the reaction HCl* → Cl* + H* on Mo(110) precovered with 8.0 N per nm² (1.12 nm² cell) was studied in RPBE//rev-vdW-DF2, where its reverse activation barrier from the separately adsorbed products equals 1.47 eV.